[OFR2] monoclinic SrGa4O7 (C2/c), tin-for-gallium substitution (site 1 of 2), 1/8 substitution: calculated largest energy gap near the Fermi level = 2.351 eV, calculated occupied-unoccupied gap = 0.000 eV
[MS0] TaMo5 (P-3m1) (remark: doubtful: it includes the strain energy of another functional's geometry): ΔHf = -0.09 eV per atom
[DFT-r2SCAN] orthorhombic CsFe2Se3 (Cmcm), (110) surface plane, 22.1 Å slab (remark: doubtful: it includes the strain energy of another functional's geometry): γ_surf = 0.09 J m-2
[DFT (LDA)] tetragonal BaCaZn (P4/nmm), (101) surface plane, 11.1 Å slab: calculated E_gap = 0.00 eV
[DFT-r2SCAN] Cd4Sn4SeS5Te2 (I4mm): density = 5.837 g/cm^3, mean nearest-neighbour (NN) spacing = 2.725 Å, lattice parameter a = 5.807 Å, cell length c = 23.94 Å, average bond length from Se to its 6 closest atoms = 2.913 Å, average bond length from S to its 6 closest atoms = 2.923 Å
[r²SCAN+D3(BJ)] monoclinic Bi4Sb2Se4Te5 (Cm), two-dimensional crystal, thickness of 2 layers: me* = 0.12 mₑ
[DFT-HSE06] tetragonal TaCo4Ga3 (I4/mmm), (100) surface plane, 4.1 Å slab: calculated E_gap = 0.00 eV
[DFT-r2SCAN] orthorhombic HfTaPt2Si2 (Pmn21): ΔHf = -0.95 eV per atom